tetragonal TiBaLi<sub>2</sub>O<sub>4</sub> [I-42m], uniaxial [001] strain of +0.75% / DFT (LDA) / strain energy per atom 0.210 meV per atom / uniaxial normal stress (compression negative) 0.836 GPa
orthorhombic GaLiSSe [I2<sub>1</sub>2<sub>1</sub>2<sub>1</sub>], -2% (010) biaxial strain / DFT-PBEsol / strain energy per atom 3.407 meV per atom / ⟨σ<sub>∥</sub>⟩ (tension positive) -1.315 GPa
cubic TaHf<sub>3</sub>O [Pm-3m], uniaxial [110] strain of +3% / PET-OMat-S (machine-learned potential) / strain energy per atom 8.500 meV per atom / uniaxial normal stress (compression negative) 5.157 GPa
D019 SnFe<sub>3</sub> [P6<sub>3</sub>/mmc], shear strain of +3.6% between the [11-20] and [0001] directions / SevenNet-0 (machine-learned potential) / strain energy per atom 1.858 meV per atom / shear stress component 1.171 GPa
rhombohedral AgNaF<sub>6</sub> [R-3], uniaxial [1-100] strain of +2% / DFT (LDA) / strain energy per atom 0.310 meV per atom / uniaxial normal stress (compression negative) 0.388 GPa
cinnabar (HgS), -4.5% (10-10) biaxial strain / r2SCAN+D4 / strain energy per atom 15.91 meV per atom / ⟨σ<sub>∥</sub>⟩ (tension positive) -2.466 GPa
Ca2Y2AgAuTe6 [Amm2], -1% biaxial strain in the (001) plane / PET-OMat-S+D3(BJ) (machine-learned potential) / strain energy per atom 1.307 meV per atom / ⟨σ<sub>∥</sub>⟩ (tension positive) -0.765 GPa
CdSiP<sub>2</sub> chalcopyrite, +3.6% [110] uniaxial strain, lateral dimensions fixed / DFT (LDA) / strain energy per atom 11.89 meV per atom / uniaxial normal stress (compression negative) 5.039 GPa
PbSn5Se6 [C2/m], +2.4% shear strain between [001] and [010] / DFT-r2SCAN / strain energy per atom 1.586 meV per atom / shear stress component 0.771 GPa
K2NaH2F [Cm], +2.4% biaxial strain in the (001) plane, other dimensions held / DFT-r2SCAN / strain energy per atom 3.302 meV per atom / ⟨σ<sub>∥</sub>⟩ (tension positive) 1.135 GPa
rhombohedral Si<sub>5</sub>C<sub>3</sub> [R3m], +2% [0001] uniaxial strain, lateral dimensions fixed / MACE-MPA-0 (machine-learned potential) / strain energy per atom 3.176 meV per atom / uniaxial normal stress (compression negative) 3.814 GPa
B1 ZnO, +1.5% (110) biaxial strain / AM05 / strain energy per atom 3.895 meV per atom / ⟨σ<sub>∥</sub>⟩ (tension positive) 4.318 GPa
tetragonal Li<sub>6</sub>S<sub>2</sub>Se [I4/mmm], ε<sub>biax</sub> = +1.5% in the (001) plane, all other strains zero / DFT-r2SCAN / strain energy per atom 2.217 meV per atom / ⟨σ<sub>∥</sub>⟩ (tension positive) 1.420 GPa
trigonal AlBPSb [P3m1], +1% (0001) biaxial strain / PBEsol+SOC / strain energy per atom 2.555 meV per atom / ⟨σ<sub>∥</sub>⟩ (tension positive) 2.113 GPa
9R-BaSiO<sub>3</sub>, -4.5% [1-100] uniaxial strain, lateral dimensions fixed / PET-MAD-S 1.6 (machine-learned potential) / strain energy per atom 22.80 meV per atom / uniaxial normal stress (compression negative) -14.43 GPa
trigonal Mg<sub>2</sub>STe [P3m1], +2.25% (0001) biaxial strain / DFT-r2SCAN / strain energy per atom 6.600 meV per atom / ⟨σ<sub>∥</sub>⟩ (tension positive) 1.664 GPa